{"formula": "Sc₂Pt₂Al₃Si", "sg": "Cm", "xc": "r²SCAN", "average QTAIM atomic volume of Sc [Å3]": 11.3, "average QTAIM atomic volume of Pt [Å3]": 31.6, "average QTAIM atomic volume of Al [Å3]": 10.0, "average QTAIM atomic volume of Si [Å3]": 18.2}
{"formula": "Ca2Rh5AlP2", "sg": "P4/mbm", "xc": "r²SCAN", "average QTAIM atomic volume of Ca [Å3]": 11.6, "average QTAIM atomic volume of Rh [Å3]": 19.3, "average QTAIM atomic volume of Al [Å3]": 10.3, "average QTAIM atomic volume of P [Å3]": 13.1}
{"formula": "CrV2Te2Se4", "sg": "Pc", "xc": "r2SCAN+rVV10", "average QTAIM atomic volume of Cr [Å3]": 11.9, "average QTAIM atomic volume of V [Å3]": 10.1, "average QTAIM atomic volume of Te [Å3]": 30.4, "average QTAIM atomic volume of Se [Å3]": 26.7}
{"formula": "half-Heusler TaCoSn", "sg": "F-43m", "xc": "r²SCAN", "average QTAIM atomic volume of Ta [Å3]": 15.9, "average QTAIM atomic volume of Co [Å3]": 15.5, "average QTAIM atomic volume of Sn [Å3]": 20.4}
{"formula": "SrCaAuBi", "sg": "F-43m", "xc": "r2SCAN+rVV10", "average QTAIM atomic volume of Sr [Å3]": 19.4, "average QTAIM atomic volume of Ca [Å3]": 15.4, "average QTAIM atomic volume of Au [Å3]": 36.1, "average QTAIM atomic volume of Bi [Å3]": 44.4}
{"formula": "La₂MoO₆", "sg": "I-42m", "xc": "r²SCAN", "average QTAIM atomic volume of La [Å3]": 19.9, "average QTAIM atomic volume of Mo [Å3]": 11.0, "average QTAIM atomic volume of O [Å3]": 16.4}
{"formula": "nitrogen oxychloride", "sg": "P2₁/c", "xc": "r2SCAN+rVV10", "average QTAIM atomic volume of N [Å3]": 11.0, "average QTAIM atomic volume of Cl [Å3]": 29.4, "average QTAIM atomic volume of O [Å3]": 14.2}
{"formula": "TiTaMo₂", "sg": "Fm-3m", "xc": "r²SCAN", "average QTAIM atomic volume of Ti [Å3]": 10.1, "average QTAIM atomic volume of Ta [Å3]": 16.4, "average QTAIM atomic volume of Mo [Å3]": 19.1}